Computed values

crystal	system	theory	remark	result
α-quartz SiO2(0001) with 9.7 Q2 silanols (OH groups) per nm²	etch step (*O)2Si(OH)2 + HF(g) → (*O)2SiF(OH) + H2O(g) (HF replacing OH), simulation cell with a 1.44 nm² cross-section parallel to the surface	r²SCAN+rVV10	this method missed its lab check on barriers	activation barrier (from the adsorbed state) 1.04 eV; transition-state energy (relative to the separated reactants) 0.46 eV; reverse barrier (from the adsorbed products) 1.04 eV
Si(100)-(2×1), with one Br on each dimer atom	etch step Br2(g) → Br (held as an anion, near the surface but with no covalent bond to it) + Br (on its neighbour Si and the site's own Si), with the surface's Si-Si (the named bond) parted (the first reaction of Br2 near the Si-Si back bond of (*Si)2SiBr2; once the site has reacted with 1 Br2), 1.18 nm² cell	rev-vdW-DF2//r²SCAN+rVV10	r2SCAN+rVV10 missed its lab check on barriers; another bond may react more easily; includes the strain of a crowded layer; one ligand starts as a bridge to another atom	activation barrier (from the adsorbed state) 1.57 eV; transition-state energy (relative to the separated reactants) 1.24 eV; reverse barrier 0.38 eV; overall barrier (largest rise from any state to a later one) 1.57 eV